DFT results

Within DD-r2SCAN, Oᵢ–Oᵢ in alpha-aluminium oxide [R-3c] (ground-state configuration in each charge state) (remark: not checked against measurements) is found to have an Ω_rel for q = +1 with E_F at the valence-band maximum of 19.7 Å3 and a relaxation volume in charge state +1 with the Fermi level at the conduction band minimum of 27.7 Å3. V_Si–Fᵢ in Si (elemental silicon) (ground-state configuration in each charge state) was studied in r²SCAN (remark: the spin is unsure), where its Ω_rel for q = -1 with E_F at the valence-band maximum equals -0.9 Å3, its relaxation volume in charge state -1 with the Fermi level at the conduction band minimum equals 1.9 Å3, its strain derivative of the defect formation energy, dE_f/dε, for biaxial tension in the (001) plane, q = -1, E_F at the VBM equals 7 meV/%, its lowest slope of formation energy vs. tensile strain among defect orientations, uniaxial stress along [110], charge -1, Fermi level at the valence band maximum equals -30 meV/% and its upper limit over orientations of the formation energy vs. tensile strain slope, uniaxial stress along [110], charge -1, Fermi energy at the valence band edge equals 37 meV/%.